Simulation summary

According to optB88-vdW, In2Pd [I4/mcm] ((100) plane strained biaxially by +0.8%) has a calculated band-gap energy of 0.00 eV.

At the PET-OMat-S (machine-learned potential) level, Ga2B4As3Sb3 [P3m1] (+2% biaxial strain in the (0001) plane, other dimensions held) shows an E_strain of 9.539 meV atom⁻¹ and a ⟨σ_∥⟩ (tension positive) of 3.776 GPa.

According to HSE12, Cd2KRbAs2 [P-3m1] (at the lattice parameters of RbKCd2P2) has a calculated lowest direct bandgap of 0.992 eV.

According to HSE06, AlTi2InSb4 [R3m] has a calculated band-gap energy of 0.00 eV.

According to DSH, C2H6Zn [P21/c] has a calculated lowest direct bandgap of 7.438 eV.

According to rVV10, PtTaS3Se [P3m1] (remark: doubtful: the cell is unstable against strain in DFT) has an elastic stiffness constant C11 of 86.25 GPa, an elastic stiffness constant C12 of 95.39 GPa, an elastic stiffness constant C13 of 19.43 GPa, an elastic stiffness constant C33 of 53.56 GPa and an elastic stiffness constant C44 of -1.61 GPa.

At the HSE06 level, Zn3Au4Sc [P4/mmm] (at the lattice parameters of TiAu4Zn3) shows a calculated band-gap energy of 0.00 eV.

According to HSE06, FeCuC5N6O [I4mm] (+2.4% biaxial strain in the (001) plane) has a maximum site-projected spin moment of 0.815 μB, an E_strain of 11.00 meV atom⁻¹ and a ⟨σ_∥⟩ (tension positive) of 3.458 GPa.

At the LDA level, Sr2HgF6 [Immm] (remark: doubtful: it includes the strain energy of another functional's geometry) shows a ΔE_f of -3.30 eV/atom.

At the PBEsol level, Al3CuAg2 [Pm] shows an electronic DOS in a window of about ±0.2 eV centered on the Fermi energy of 0.328 states/eV per atom, a Drude plasma energy ħω_p averaged over directions of 6.341 eV and a direction-averaged resistivity scaling figure of merit (ρ_0λ) of 11.33 10⁻¹⁶ Ω m².

According to MACE-MPA-0+D3(BJ) (machine-learned potential), MgLiNaSe2 [I-4m2] has a min. optical phonon freq. at Γ (imag. as negative) of -44.30 cm^-1.

At the PBEsol level, ZnY2GeN4 [I-4] shows a θ_D from elastic constants of 346.4 K.